Simulation summary

FrB3O5 (space group P212121), temperature: 300 by Boltzmann equation in r2SCAN -> r2SCAN direction-averaged lattice thermal conductivity κ_L at 300 K 1.2 W m-1 K-1, minimum principal component of κ_ph(300 K) from the BTE at the r²SCAN level 0.85 W m-1 K-1, max-to-min anisotropy ratio of the phonon thermal conductivity at 300 K from r²SCAN BTE calculations 2.07, mean relative phonon linewidth at 300 K (BTE, r2SCAN) 4.4 %, off-diagonal fraction κ_OD/κ_L at 300 K (BTE, r2SCAN) 30 %
O1 S2 Y2 (space group P21/c, no. 14) by Boltzmann equation in r2SCAN -> r2SCAN direction-averaged lattice thermal conductivity κ_L at 300 K 3.9 W m-1 K-1